Computed values

compound & symmetry & system & theory & remark & result \\
\hline
amorphous InGaZnO4 & - & In atom (bonded to 5 O; to 4 O without the defect; 2.20 Å from the defect) at an O vacancy (charge +2; the missing O was bonded to 3 In and 1 Zn; nearest metals In at 2.2 Å, In at 2.4 Å, Zn at 2.5 Å, In at 2.5 Å and Zn at 3.1 Å) & r²SCAN & not checked against measurements; a learned potential made the glass; without the cell's charged background, about 0.2 eV higher per unit of positive charge; with the core hole its sign may differ & initial-state ΔBE(In 1s) vs. the In mean in the defect-free film 0.43 eV; initial-state In 1s core-level shift (CLS) from the same atom's binding energy in the pristine structure 0.50 eV \\
Mo(110) with an adatom & - & reaction Mo* + 3 HCOOH(g) → Mo(HCOO)3(g) + 1.5 H2(g) at the added Mo atom (originally bonded to 4 Mo), surface area of 1.75 nm² per cell & rev-vdW-DF2//r2SCAN+rVV10 & not checked against measurements & energy change of the overall reaction per etched atom 0.19 eV \\
amorphous In-Ga-Zn-O (In:Ga:Zn = 3:2:1) & - & Ga atom (bonded to 4 O at 1.85 to 1.90 Å), pristine structure from quench run 2 & r2SCAN with semicore states & such values missed their lab check; a learned potential made the glass & gallium-71 quadrupolar coupling C_Q 11.5 MHz \\
amorphous HfO2 surface with F at an areal density of 6.7 atoms/nm² & - & C atom (in C2H3O2; bonded to 2 O and C) of reacted acetic acid (split into C2H3O2 (on Hf) and H (on O)), surface concentration Γ = 0.84 nm⁻² & r2SCAN ΔSCF on r2SCAN+rVV10 geometries & not checked against measurements; one small patch, and a learned potential made the glass; the surface is metastable, as it has a lower form; other products may be lower; less sure, as electrons probably drifted into a level that the hole pulls down & C 1s binding energy shift relative to C bonded to 2 O and C in gas-phase AcOH -0.54 eV; final-state contribution to the C 1s core-level shift relative to C bonded to 2 O and C in gas-phase AcOH -1.84 eV \\
anatase TiO2 supercell of 8 formula units with 1 Ti replaced by Zn and 1 O vacancy & - & lowest-energy arrangement identified, unstressed, Cm, a ≤ b in the ideal anatase setting & LDA & not checked against measurements & a 3.665 angstrom; lattice parameter b 3.837 angstrom; c lattice parameter 9.861 angstrom; cell volume divided by the number of formula units 34.65 Å3; max. cell-angle deviation from 90° 1.7 deg \\
free pair of neutral chromium and antimony atoms & - & screened-to-unscreened ratio of the internuclear potential, for the lowest state found & scalar-relativistic r2SCAN & not checked against measurements & V(r)/[Z₁Z₂e²/(4πε₀r)] at a separation of 2.2 Å -0.000127; V(r)/[Z₁Z₂e²/(4πε₀r)] at a separation of 2.4 Å -0.000217 \\
amorphous oxide of In and Ga in the atomic ratio 3:1 & - & O atom (bonded to 2 In and 1 Ga; to 3 In and 1 Ga without the defect; 3.71 Å from the defect) at interstitial H (charge -1; as a hydroxyl; nearest metals In at 2.5 Å, In at 2.7 Å, In at 2.7 Å, In at 2.7 Å and In at 2.8 Å) & HSE06 on r2SCAN geometries & such values missed their lab check; a learned potential made the glass; it may ionize in a larger cell; metals trap two of the electrons, and in HSE06 such forms are almost never as stable as charge +1 & oxygen-17 quadrupolar coupling C_Q 3.37 MHz \\
a-In2O3 & - & O atom (bonded to 4 In; 2.40 Å from the defect) at an O vacancy holding two H (charge 0; as two H on metals; the missing O was bonded to 4 In; nearest metals In at 2.0 Å, In at 2.2 Å, In at 2.3 Å, In at 2.6 Å and In at 3.7 Å) & r²SCAN & not checked against measurements; a learned potential made the glass; with the core hole its sign may differ & initial-state ΔBE(O 1s) vs. the O mean in the defect-free film 0.18 eV; initial-state O 1s core-level shift (CLS) from the same atom's binding energy in the pristine structure -0.09 eV \\
gaseous HfCpF & - & name: (cyclopentadienyl)fluorohafnium & PBE0-D3(BJ)//ωB97X-D3(BJ) & not checked against measurements & adiabatic ionization potential 6.40 eV; electron affinity at the fixed neutral geometry 0.54 eV; electron affinity (adiabatic) 0.55 eV; VDE (anion) 0.59 eV \\
SiOCH model surface of methylated a-SiO2 (2.8 Si-CH3/nm², 1.4 OH/nm²) & - & reaction [C2H3O2]* + Ru(tmm)(CO)3 → [C2H3O2]Ru(tmm)(CO)2* + CO (Ru(tmm)(CO)3 = tricarbonyl(trimethylenemethane)ruthenium) at a full inhibitor layer of acetic acid (bound by AcOH + OH* → C2H3O2* + H2O; 0.7 per nm²), lateral cell area 1.45 nm², under 10 Pa of gas & transition-state theory on r2SCAN+rVV10 & not checked against measurements; an unconfirmed saddle; one patch of a glass that a learned potential made; the slab may have a lower form; with estimated vibrations & lg(r_net / s⁻¹) per site, competing pathways excluded, T = 150 °C -20.2; lg(r_net / s⁻¹) per site, competing pathways excluded, T = 250 °C -16.4; lg(r_net / s⁻¹) per site, competing pathways excluded, T = 350 °C -13.9 \\
gas-phase reaction GeMe4 + H2S → GeMe3(SH) + CH4 & - & - & CCSD(T)//PBE0-D3(BJ) & not checked against measurements; the barrier from the reactants' complex may be much higher & HTS − ΣH(separated reactants) at 298 K, one step 213.7 kJ/mol \\
bare m-ZrO2(-111) surface & - & Cl atom (in Cl3Si; bonded to Si) of reacted SiCl4 (split into Cl3Si (on O and Zr) and Cl (on Zr)), surface concentration Γ = 0.75 nm⁻² & PBEsol ΔSCF on r2SCAN+rVV10 geometries & its lab check passed, but had no case like this; other products may be lower & Cl 2p3/2 core ionization energy (relative to the vacuum level of the surface with no adsorbate, calibrated using one experimental peak) 205.62 eV \\
product-complex minimum on the gas-phase potential energy surface for the protolysis Hf(CH3O)4 + HCl → Hf(CH3O)3Cl + CH3OH & - & 2S+1 = 1 & ωB97X-D3(BJ) & - & H–O separation for the bond created by the reaction 0.97 angstrom; Mayer bond index of the H-O bond that the reaction creates 0.94 \\
Σ53 (6-41)[11-2] symmetric tilt grain boundary in bcc W & - & - & PBEsol + spin-orbit coupling + Landauer transport & the same calculation in r2SCAN missed its lab check & resistance-area product 1.42 fΩ m²; R̄ 52.4 %; area-normalized Landauer conductance 0.3680 ×10¹⁵ S/m² \\
gaseous WPhF5⁻ & - & doublet, anion of: pentafluoro(phenyl)tungsten & ωB97X-D3(BJ) & - & ZPE correction 2.747 eV \\
adsorbate-free Ge(001)-(2×1) & - & reaction SiH3Cl(g) → SiH2Cl* + H* (dissociative adsorption) at the two atoms of one dimer (bare Ge and bare Ge), A = 2.56 nm² per surface cell & transition-state theory on r2SCAN+rVV10 & this method missed its lab check on barriers & log₁₀ of the rate of crossing the barrier from the gas, per free site, in s⁻¹, at p = 1 Torr and T = 300 °C 1.2; log₁₀ of the rate of crossing the barrier from the gas, per free site, in s⁻¹, at p = 1 Torr and T = 400 °C 1.3; log₁₀ of the rate of crossing the barrier from the gas, per free site, in s⁻¹, at p = 1 Torr and T = 500 °C 1.4; base-10 logarithm of the rate constant (s⁻¹) at 300 °C, with the adsorbed state as the initial state 8.8; base-10 logarithm of the rate constant (s⁻¹) at 400 °C, with the adsorbed state as the initial state 9.3; base-10 logarithm of the rate constant (s⁻¹) at 500 °C, with the adsorbed state as the initial state 9.7 \\
a single Ti adatom on Cu(110) & - & - & transition-state theory on PBEsol with r2SCAN+rVV10's prefactor & the same calculation in r2SCAN+rVV10 missed its lab check on barriers; the adatom is metastable, as it's lower once it enters or rearranges the surface; only a scale, as the barrier is under 3 kT & single-path hopping rate in the most favourable direction at 400 °C 2.5e+11 s⁻¹ \\
otherwise bare Si(001)-2×1 with one Sn atom paired with the first atom in its dimer & - & reaction H* + H* → H2(g) (recombinative desorption) at neighbouring atoms of two dimers in one row (Si-H and Si-H), A = 2.36 nm² per surface cell & RPBE//r2SCAN+rVV10 & not checked against measurements & ΔE_rxn (separated products) 1.47 eV; reaction energy with products still adsorbed 1.50 eV; energy required to desorb the gaseous product -0.02 eV \\
gas-phase reaction e + Ga(OAc)3 → Ga(OAc)2 + OAc⁺ + 2e with rearrangement of the cation & - & - & PBE0-D3(BJ)//ωB97X-D3(BJ) & not checked against measurements & thermodynamic energy threshold E_thr at 0 K 12.23 eV \\
RhCl(PF3)* → RhCl* + PF3* on Rh(111) precovered with 6.0 O atoms/nm² & - & in-plane cell area 1.01 nm² & RPBE//rev-vdW-DF2 & this method puts whole depositions too far uphill & reaction energy relative to isolated adsorbed species, without coadsorbate interactions -0.25 eV \\
orthorhombic LaRh & No. 63 & geometry optimized at the r²SCAN level, axis convention a < c < b & HSE06 + Boltzmann transport with a constant mean free path & the same calculation in r2SCAN missed its lab check & weak-field ordinary Hall coefficient at 295 K with the magnetic field along the a axis -6.26 ×10⁻¹⁰ m³/C; ordinary low-field Hall coefficient RH for B ∥ b at 295 K (negative for electrons) 12.9 ×10⁻¹⁰ m³/C; low-field ordinary Hall coefficient RH at 295 K for B ∥ c -23.0 ×10⁻¹⁰ m³/C; orientation-averaged normal Hall coefficient at 295 K (low field, negative for n-type conduction) -5.45 ×10⁻¹⁰ m³/C \\
gas-phase dissociative ionization e⁻ + BBr3(OMe2) → BBr3⁺ + Me2O + 2 e⁻ & - & - & ωB97M-V//ωB97X-D3(BJ) & not checked against measurements & thermodynamic energy threshold E_thr at 0 K 10.98 eV \\
gas-phase reaction Ge(iPr-fmd)2 → Ge(iPr-fmd) + iPr-fmd & - & iPr-fmd: N,N'-diisopropylformamidinato & a collision-limit estimate on ωB97M(2)//PBE0-D3(BJ) & not checked against measurements & log10 of an upper bound on the high-pressure rate constant in s⁻¹ at 200 °C -12.7; log10 of an upper bound on the high-pressure rate constant in s⁻¹ at 300 °C -6.6; log10 of an upper bound on the high-pressure rate constant in s⁻¹ at 400 °C -2.4 \\
Si(110), H-capped at every top Si atom, with Cl in place of 9.6 H per nm² & - & removal of one surface atom as SiCl(g), surface area of 1.25 nm² per cell & RPBE//r2SCAN+rVV10 & not checked against measurements; an upper bound & removal energy at the easiest site found, with any ligands taken from the surface 3.28 eV \\